Computed values

LiYAg2Sb2 in P-3m1 by r²SCAN => density 6.92 g/cm³, energy above competing phases 24 meV/atom, cohesive energy 3.37 eV/atom, states at Fermi level 0.02 per eV per atom
MoSb<sub>2</sub>Se in P2<sub>1</sub>/c by r²SCAN+rVV10 => density 7.00 g/cm³, energy above competing phases -22 meV/atom, cohesive energy 3.89 eV/atom, states at Fermi level 0.21 per eV per atom